We ran PBEsol+D3(BJ) on Rb2Li2SeTe [P4mm] and found that its calculated bandgap is 2.45 eV.
When Zn4SeTe3 [Amm2] is calculated with DFT (PBEsol), the calculated bandgap is 0.69 eV.
Measurements on unstrained In2O3 (Ia-3) find a band gap of 2.89 eV. When bixbyite In2O3 [Ia-3] (biaxially strained by +2.4% in the (001) plane) is calculated with HSE06 hybrid DFT, the calculated bandgap is 2.40 eV.
We ran HSE06 hybrid DFT on Rb2LiTcO4 [I-4] and found that its calculated bandgap is 2.00 eV.
When TaTi3Au2 [Amm2] is calculated with DFT (PBEsol), the calculated bandgap is 0.00 eV.
Experiment gives unstrained PtAl2 (Fm-3m) a band gap of 0 eV (a metal, no gap). We ran HSE06 hybrid DFT on fluorite-type PtAl2 [Fm-3m] (-2.4% uniaxial strain along [111]) and found that its calculated bandgap is 0.00 eV.
When RbAuS2 [P4/mbm] is calculated with DD-r2SCANH, the calculated bandgap is 2.52 eV.
We ran HSE06 hybrid DFT on Ba2SnTe3 [P-3m1] and found that its calculated bandgap is 1.92 eV.
When Li2SiS3 [Cmc21] (at p = 2 GPa) is calculated with WC, the calculated bandgap is 2.85 eV.
When LaCuZn2Ge [Fmm2] is calculated with GAM, the calculated bandgap is 0.00 eV.
We ran HSE06 hybrid DFT on MgZn4Se4Te [Imm2] and found that its calculated bandgap is 2.07 eV.
We ran M06-SX on B2 IrAl [Pm-3m] and found that its calculated bandgap is 0.00 eV.
As measured, unstrained WSe2 (2H, P63/mmc) has a band gap of 1.2 eV (bulk, indirect). When 2H-WSe2 (+5.4% shear deformation between [11-20] and [0001]) is calculated with HSE12, the calculated bandgap is 1.65 eV.
We ran HSE06 hybrid DFT on CaBiSe3 [C2/m] and found that its calculated bandgap is 1.69 eV.
As measured, BiO2 (C2/c) has an optical gap of 2.0 eV (monoclinic, powder, UV-Vis diffuse reflectance). We ran SCAN0 on BiO2 [C2/c] and found that its calculated bandgap is 3.22 eV.
When GaAl2As3 [C222] is calculated with DSH, the calculated bandgap is 2.18 eV.